Calculated properties

FeRuAl6 (Pmn21) by r2SCAN-L -> median photon energy of the optical transitions 2.753 eV
Sr4SnS5 (I4/m) by r²SCAN -> median photon energy of the optical transitions 5.047 eV
ScVO4 (Cmcm) by PBEsol -> median photon energy of the optical transitions 6.269 eV
Na6AsPS8 (Pm) by TPSS -> median photon energy of the optical transitions 7.143 eV
wurtz-stannite Ag2CdSiS4 by CAM-B3LYP -> median photon energy of the optical transitions 10.20 eV
YGe2TaO8 (I-4m2), point defect S_O (site 1 of 2), 12.5% S by LDA -> median photon energy of the optical transitions 7.209 eV
NaAgF2 (P63/mmc) by N12 -> median photon energy of the optical transitions 9.111 eV
NaTeAsO5 (P-1) by PBEsol -> median photon energy of the optical transitions 6.988 eV